PBEsol ΔSCF on r2SCAN+rVV10 geometries predicts that a C atom (bonded to 2 C and 2 Co) of intact adsorbed dicobalt hexacarbonyl tert-butylacetylene on surface-hydroxylated m-HfO2(-111) (2.3 OH_t and 2.3 OH_br per nm²) (coverage 0.76 per nm²) (remark: not checked against measurements; less sure, as electrons probably drifted into a level that the hole pulls down) has a core-level C 1s binding-energy shift (relative to C bonded to 2 C and 2 Co in gaseous CCTBA) of -0.23 eV. HSE06 ΔSCF on r2SCAN+rVV10 geometries gives a C atom (in a molecule with no bond to the surface; bonded to 3 H and C; 2.9 Å above the adsorbate-free surface's top heavy atom) of intact adsorbed (3-aminopropyl)triethoxysilane on OH-terminated amorphous SiO2 (4.1 OH nm⁻²) (coverage 0.69 per nm²) (remark: not checked against measurements; one small patch, and a learned potential made the glass; the surface is metastable, as it has a lower form) a core-level C 1s binding-energy shift (relative to C bonded to 3 H and C in gaseous APTES) of 0.87 eV. r2SCAN ΔSCF on r2SCAN+rVV10 geometries predicts that a C atom (in C12H31MoN4; bonded to 3 H and N; C-N 1.46 Å; one of 3 alike) of reacted Mo(NtBu)2(NMe2)2 (turned into C12H31MoN4 (with H from the slab, on O)) on OH-terminated amorphous Al2O3 (7.2 OH nm⁻²) (coverage 0.45 per nm²) (remark: not checked against measurements; one small patch, and a learned potential made the glass; the surface is metastable, as it has a lower form; other products may be lower) has a C 1s XPS binding-energy shift relative to C bonded to 3 H and N in gaseous (tBuN)2(Me2N)2Mo of -0.16 eV, an initial-state part of the C 1s shift (relative to C bonded to 3 H and N in gaseous Mo(NtBu)2(NMe2)2) of 0.65 eV and a final-state (screening) part of the C 1s shift (relative to C bonded to 3 H and N in gaseous Mo(NtBu)2(NMe2)2) of -0.81 eV.